According to r2SCAN-D4//ωB97X-D3(BJ), the gas-phase dissociative ionization e⁻ + SeCl(NHtBu) → SeCl⁺ + NHtBu + 2 e⁻ (remark: not checked against measurements) has a thermochemical threshold at 0 K of 11.66 eV.